Computed values

Q: What does r2SCAN meta-GGA give for SrAlSi (P-6m2)?
A: The hyperbolic bandwidth is 0.12 eV and the average interband contribution to Im(ε) in the 800–2500 nm range is 7.7.

Q: What does r2SCAN meta-GGA give for Y₂Rh₃Si₅ (C2/c)?
A: The C44 is 81.1 GPa, the C55 is 74.6 GPa, the C66 is 94.0 GPa, the C15 is 16.8 GPa, the C25 is -0.9 GPa and the C35 is 0.1 GPa.

Q: What does r²SCAN+U give for Ba2MnSi2O7 (C2/c)?
A: The C44 is 26.0 GPa, the C55 is 35.5 GPa, the C66 is 26.7 GPa, the C15 is -23.8 GPa, the C25 is 3.2 GPa and the C35 is -15.4 GPa.

Task: estimate the r²SCAN + SOC result for LuAlO₃ (LuAP) (Cmcm).
Answer: magnitude of the valence-band spin splitting 0.00 meV, k-linear spin-splitting coefficient of the valence band 0.00 eV Å, conduction-band spin splitting 0.00 meV and conduction-band spin-splitting coefficient α 0.00 eV Å

Q: What does r2SCAN meta-GGA give for TiNb3 (P4/mmm)?
A: The C_abs/V of a small sphere in water (400–700 nm) is 15 μm²/μm³ and the C_abs/V of a small sphere in water (700–1350 nm) is 3.5 μm²/μm³.

Q: What does r2SCAN meta-GGA give for ZrTaAlC (P6̄m2)?
A: The average interband contribution to Im(ε) in the 800–2500 nm range is 30.

Task: estimate the r2SCAN meta-GGA result for Zr2VPdN (P4/mmm).
Answer: C_abs/V of a small sphere in water (400–700 nm) 15 μm²/μm³ and C_abs/V of a small sphere in water (700–1350 nm) 5.3 μm²/μm³

Q: What does r2SCAN meta-GGA give for FeRu₂Ir (Pnma)?
A: The shortest Fe–Ru bond length is 2.61 Å and the shortest Ru–Ir bond length is 2.65 Å.